First-principles data

Calculations on an O atom (bonded to 2 Ga and 1 Zn; 3.43 Å from the defect) at an O vacancy (charge +2; the missing O was bonded to 2 Ga and 1 Zn; nearest metals Ga at 2.3 Å, Ga at 2.8 Å, Zn at 3.4 Å and In at 4.0 Å) in low-density a-InGaZnO$_4$ model with ρ = 5.24 g·cm⁻³ with LAK on r2SCAN geometries (remark: such values missed their lab check; a learned potential made the glass) yield a ¹⁷O quadrupole coupling constant (C_Q) of 3.64 MHz.
Calculations on a surface O atom (bonded to Si, and to Hf of the adsorbate; 0.3 Å below the adsorbate-free surface's top heavy atom) beside the adsorbed product of the step O-Hf(NEtMe)3* + H2Se → O-Hf(NEtMe)2(SeH)* + HNEtMe (earlier: Hf(NEtMe)4 binds at O-H and loses NEtMe as HNEtMe) on α-cristobalite SiO$_2$(101) with 4.9 Q³ silanols/nm² (coverage 0.61 × 10¹⁴ cm⁻²) with r2SCAN on r2SCAN+rVV10 geometries (remark: the product may have lower forms) yield a Q$_{Bader}$ of O (ground state) of -1.48 e and a Bader atomic charge q(O) in the core-hole final state, hole charge counted of -0.84 e.